α-cristobalite SiO2(101) with a surface fluorine density of 4.9 nm⁻², etch step (*O)2SiF2 + HF(g) + HF(g) → (*O)SiF3 + *OH + HF(g) (HF breaking the Si-O back bond, with a second HF as the proton's relay; once the site has reacted with 1 HF), 1.63 nm² cell | r2SCAN+rVV10 (remark: not checked against measurements) | E_coads (both molecules before reaction, negative when bound) -0.71 eV | reaction energy from separated reactants to separated products -0.28 eV | ΔE_r for the most favorable site identified (isolated reactants → isolated products) -0.52 eV | final-state energy relative to the separated reactants (products still adsorbed) -0.57 eV